crystal & space group & system & functional & remark & result \\
\hline
hexagonal Al$_{6}$Ga$_{2}$Fe & #189 & - & HSE06 & - & DOS near E$_{F}$ (about ±0.2 eV) 0.245 states/eV per atom; spin polarization P close to the Fermi level -3.87 %; G$_{H}$ 36.02 GPa; Young's modulus E in the Hill approximation 94.43 GPa; elastic tensor component C$_{11}$ 137.2 GPa; elastic tensor component C$_{12}$ 64.27 GPa \\
TiIr3SiGe & P-6m2 & - & r2SCAN & - & DOS near E$_{F}$ (about ±0.2 eV) 0.809 states/eV per atom \\
Pt3Sn & Pmmn & - & r2SCAN & - & DOS near E$_{F}$ (about ±0.2 eV) 0.397 states/eV per atom \\
tetragonal Al$_{3}$Ru$_{2}$Nb & #123 & +1.12% shear strain between [001] and [100] & LDA & - & DOS near E$_{F}$ (about ±0.2 eV) 0.717 states/eV per atom; strain energy 0.694 meV/atom; shearing stress (τ) 1.420 GPa \\
rhombohedral BiSbAs$_{2}$ & #160 & - & HSE06 & - & DOS near E$_{F}$ (about ±0.2 eV) 0.118 states/eV per atom \\
tetragonal Al$_{3}$GaPd$_{4}$La$_{2}$ & #115 & -3.6% uniaxial strain along [001] & r2SCAN & doubtful & DOS near E$_{F}$ (about ±0.2 eV) 0.551 states/eV per atom; strain energy 3.950 meV/atom \\
monoclinic Mg$_{2}$Ti$_{5}$ & #12 & - & r2SCAN & - & DOS near E$_{F}$ (about ±0.2 eV) 1.232 states/eV per atom \\
Lu5BiSe4 & Immm & - & HSE06 & - & DOS near E$_{F}$ (about ±0.2 eV) 0.381 states/eV per atom \\
orthorhombic Ru$_{3}$Si$_{2}$B$_{2}$ & #65 & - & optB88-vdW & - & DOS near E$_{F}$ (about ±0.2 eV) 0.288 states/eV per atom \\
BaPbTa2O6 & P4/mmm & +2% biaxial strain in the (001) plane & v2-sregTM & - & DOS near E$_{F}$ (about ±0.2 eV) 0.354 states/eV per atom \\
tetragonal Al$_{5}$Ni$_{2}$Mn & #139 & - & LDA & - & DOS near E$_{F}$ (about ±0.2 eV) 0.352 states/eV per atom; spin polarization P close to the Fermi level -8.95 %; highest spin moment of any atom 2.144 μ_B \\
tetragonal Co$_{5}$USi$_{3}$ & #123 & - & HSE06 & - & DOS near E$_{F}$ (about ±0.2 eV) 0.454 states/eV per atom; spin polarization P close to the Fermi level 2.45 %; highest spin moment of any atom 1.689 μ_B \\